First-principles data

RPA@PBEsol predicts that As2Co2Sr (space group I4/mmm, no. 139) (remark: doubtful: it includes the strain energy of another functional's geometry) has an energy of formation of -0.6 eV/atom.

DFT (LDA) predicts that Cu2MgSeSnTe3 (space group Cm, no. 8) (remark: doubtful: the gap is so narrow that the bands may be crossed or inverted) has a computed band gap of 0.0 eV.

DFT-PBEsol predicts that AuTa (space group P4/nmm, no. 129) (under uniaxial strain of +1.2% in the [100] direction) has a volume of 17 Å³/atom.

rVV10 gives Se6Sn2Ti (space group C2/m, no. 12) ((001)-plane biaxial strain: -3%) a density of states within about 0.2 eV of the Fermi level of 0.374 states/eV per atom, an energy relative to the unstrained cell of 11.23 meV/atom and a mean in-plane stress, positive in tension of -2.260 GPa.

DFT-PBEsol gives Cd2HgSSe2 (space group P3m1) an elastic constant C44 of 13.29 GPa, a Poisson's ratio (Hill average) of 0.371, a longitudinal speed of sound in a polycrystal of 3.456 km/s, a transverse speed of sound in a polycrystal of 1.567 km/s and an elastic Debye temperature of 174.9 K.

DFT-r2SCAN predicts that fergusonite YNbO4 (space group C2/c) has an energy of formation of -3.5 eV/atom.

PET-OMat-S (machine-learned potential) gives Cd3Zn2Se2Te3 (space group R3m) (+1.5% biaxial strain in the (0001) plane) an energy relative to the unstrained cell of 3.260 meV/atom and a mean in-plane stress, positive in tension of 1.115 GPa.

DFT-HSE06 gives Sc2InAlN4 (space group P2/m) (+3.6% uniaxial strain along [100], other dimensions held) a computed smallest direct gap of 2.706 eV.

OFR2 predicts that TiZrCrRu (space group P4mm) has a net moment of 0.4 μB/atom.

DFT-HSE06 gives Sc5In (space group P-62m) a computed band gap of 0.0 eV.

DFT-r2SCAN gives La2YO3 (space group P-3m1) (-2.4% biaxial strain in the (0001) plane) a lowest optical phonon at the zone centre (negative if imaginary) of 99.35 cm⁻¹.

DFT-HSE06 gives Rb2Cu2HfS4 (space group C222) (+3% uniaxial strain along [001], other dimensions held) (remark: doubtful: the k-points may have missed a band edge, or a crossing of bands) a computed band gap of 3.2 eV.

PET-OMat-S (machine-learned potential) predicts that LiBaAs (space group P63/mmc) (remark: without LO-TO splitting) has a top optical phonon of 327 cm-1.

DFT-r2SCAN predicts that defect chalcopyrite CdAl2Se4 (space group I-4) has a static permittivity of 8.

rVV10 gives S2Se2WZr (space group P3m1, no. 156) ((0001)-plane biaxial strain: +0.8%) a volume of 22 Å³/atom.

DFT-PBEsol gives NiSiTa (space group F-43m, no. 216) ((001)-plane biaxial strain: +1%) a resistivity times mean free path, ρλ (in the basal plane) of 9.291 10⁻¹⁶ Ω m², a resistivity times mean free path, ρλ (along c) of 9.162 10⁻¹⁶ Ω m², an energy relative to the unstrained cell of 2.682 meV/atom and a mean in-plane stress, positive in tension of 2.910 GPa.

optPBE-vdW gives Ba4O9Ta2 (space group P6_3/m, no. 176) a computed band gap of 4.1 eV.

DD-r2SCANH gives BiRbS2 (space group R3m, no. 160) a computed smallest direct gap of 2.650 eV.

DFT-PBEsol predicts that AuCuIn (space group Imma, no. 74) has a bulk modulus of 99 GPa.

PBEsol+U gives Pb3S6Sn2Zn (space group C2/m, no. 12) (in the Pb3CdSn2S6 lattice) a computed smallest direct gap of 0.545 eV.

r2SCAN+D3(BJ) gives AsCa4OSb (space group I4mm, no. 107) a lowest optical phonon at the zone centre (negative if imaginary) of 92.66 cm⁻¹, a mean electronic relative permittivity of 7.254 and a long-wavelength refractive index (mean over directions) of 2.693.

DFT-PBEsol predicts that ordered Ga0.75Al0.25N (space group I-42m, no. 121) ((001)-plane biaxial strain: +1.2%) has an energy relative to the unstrained cell of 2.418 meV/atom and a mean in-plane stress, positive in tension of 3.007 GPa.

DFT-HSE06 predicts that BaSiTe3 (space group C2/m, no. 12) has a mean distance from the Te site to its first shell of neighbours of 2.502 Å.

DFT-HSE06 gives Nb5Ta2 (space group R-3m, no. 166) (remark: without LO-TO splitting) a top optical phonon of 194 cm-1.